{"formula": "BaMnPtO₆", "sg": "P312", "case": "at T = 600 K", "xc": "DFT-r2SCAN", "lattice thermal conductivity [W/(m K)]": 2.9, "isotopically pure lattice thermal conductivity [W/(m K)]": 2.9, "lattice thermal conductivity in 100 nm grains [W/(m K)]": 2.5, "lattice thermal diffusivity [mm²/s]": 1.1, "isochoric heat capacity [MJ/(m³ K)]": 2.66, "heat capacity weighted anharmonic linewidth percent of frequency": 2.7}
{"formula": "Li₄Sr₃Si₂N₆", "sg": "C2/m", "case": "electrons in the conduction band", "xc": "HSE06+SOC", "Seebeck coefficient at 300 K (doping 1e+18 per cm³) [μV/K]": -514, "Seebeck coefficient at 300 K (doping 1e+19 per cm³) [μV/K]": -317, "Seebeck coefficient at 300 K (doping 1e+20 per cm³) [μV/K]": -133, "Seebeck coefficient at 300 K (doping 1e+21 per cm³) [μV/K]": -31}
{"formula": "BaTiN₂", "sg": "P4/nmm", "case": "at T = 600 K", "xc": "DFT-r2SCAN", "lattice thermal conductivity (a) [W/(m K)]": 5.3, "lattice thermal conductivity (b) [W/(m K)]": 5.3, "lattice thermal conductivity (c) [W/(m K)]": 3.5}
{"formula": "Sr₃Ge₂N₂", "sg": "P2₁/m", "xc": "HSE06+SOC", "undoped Seebeck coefficient (best conducting, 300 K) [μV/K]": -3, "undoped Seebeck coefficient (best conducting, 600 K) [μV/K]": -6, "undoped Seebeck coefficient (best conducting, 900 K) [μV/K]": -9, "undoped Seebeck coefficient (second, 300 K) [μV/K]": 2, "undoped Seebeck coefficient (second, 600 K) [μV/K]": 4, "undoped Seebeck coefficient (second, 900 K) [μV/K]": 6}
{"formula": "SiB3", "sg": "Imma", "case": "Si 2p3/2 core level", "xc": "DFT-HSE06", "binding energy from the valence band top [eV]": 98.13}
{"formula": "Bi₂Sn₂Te₅", "sg": "P-3m1", "xc": "r2SCAN+SOC", "remark": "The undoped crystal's own electrons and holes change the coefficient by 10 μV/K or more up to 10¹⁹ per cm³ at 300 K, up to 10²⁰ at 600 K and up to 10²⁰ at 900 K, and the second set's often at heavier doping and lower temperature too. Those values hang on the overlap, and on giving electrons and holes the same relaxation time. r2SCAN can close a real gap. HSE06 gives these bands no gap", "undoped carriers of each sign (300 K) [per cm³]": 1.4e+19, "undoped carriers of each sign (600 K) [per cm³]": 4.8e+19, "undoped carriers of each sign (900 K) [per cm³]": 9.4e+19}
{"formula": "Ni₂GaO₂(BO₃)", "sg": "Pbam", "xc": "r2SCAN+U and HSE06", "static dielectric constant": 9.2}
{"formula": "InNbTeO₅(TeO₃)", "sg": "Pca2₁", "case": "at T = 300 K", "xc": "DFT-r2SCAN", "lattice thermal conductivity [W/(m K)]": 1.5, "isotopically pure lattice thermal conductivity [W/(m K)]": 1.5, "lattice thermal conductivity in 100 nm grains [W/(m K)]": 1.4, "lattice thermal diffusivity [mm²/s]": 0.63, "isochoric heat capacity [MJ/(m³ K)]": 2.39, "heat capacity weighted anharmonic linewidth percent of frequency": 3.1}